First-principles data

According to PBEsol, In6GaBN8 (space group P-42m) (remark: doubtful) has a mean density of states in a window of roughly ±0.4 eV centred on E_F of 0.017 states/eV per atom.

According to PBE+U, Ba2HfCrO6 (space group I4/mmm) has a formation energy of -3.18 eV/atom.

At the PBEsol level, RbCeOSe (space group Pmm2) ((001) plane strained biaxially by +3.6%, remaining dimensions unchanged) shows an avg. NN distance r_NN of 2.605 Å, a shortest O–X distance (X in the first shell) of 2.203 Å and a d_max from O to its first coordination shell of 2.203 Å.

At the LDA level, PbMg4Se5 (space group Imm2) shows a formation energy of -1.02 eV/atom.

According to PET-OMat-S (machine-learned potential), VNbSiN (space group R3m) has a lowest optical phonon frequency at Γ (imaginary shown as negative) of 109.2 1/cm.

At the PBE+D3(BJ) level, an isolated sheet of GeS (isotropic in-plane strain of +0.75%) shows an E_vac − E_VBM of 4.91 eV.

According to PBE, CoPb2TeO6 (space group Fm-3m) (remark: not the ground state; doubtful) has a mean density of states in a window of roughly ±0.2 eV centred on E_F of 0.728 states/eV per atom.

At the SevenNet-l3i5 (machine-learned potential) level, SnSiGe2 (space group P-4m2) (under biaxial strain of +1.5% in the (100) plane) shows an atomic volume of 25.6 Å3/atom.